TaW3S2Se6 (space group P-6m2), arsenic replacing selenium (AsSe) (site 1 of 3), substitution level 1/18 by PET-OMAD-S (machine-learned potential) (remark: doubtful: it includes the strain energy of another functional's geometry) => substitution energy E_sub 1.5 eV
stannite Cu2HgSnSe4 (space group I-42m), zinc replacing copper (ZnCu), substitution level 1/8 by HSE06 (remark: doubtful: it includes the strain energy of another functional's geometry) => substitution energy E_sub -0.1 eV